Calculated properties

4H-SiC (P6₃mc, #186), substitutional In impurity at the Si site, 4H, hexagonal silicon site, -1 charge state, defect density 1e20 cm⁻³, electron-phonon scattering neglected; HSE06 (partly with r2SCAN force constants) + T-matrix and Boltzmann transport (remark: the same calculation in r2SCAN missed its lab check on dopants that give free carriers; from a small supercell, whose images affect the defect strongly); avg. phonon-defect scattering rate (ΔM only, f = 2 THz): 0.87 ns⁻¹; avg. phonon-defect scattering rate (ΔM only, f = 3 THz): 6.6 ns⁻¹; avg. phonon-defect scattering rate (ΔM only, f = 4 THz): 44 ns⁻¹; avg. phonon-defect scattering rate (ΔM only, f = 6 THz): 350 ns⁻¹; avg. phonon-defect scattering rate (ΔM only, f = 8 THz): 81 ns⁻¹; avg. phonon-defect scattering rate (ΔM only, f = 12 THz): 65 ns⁻¹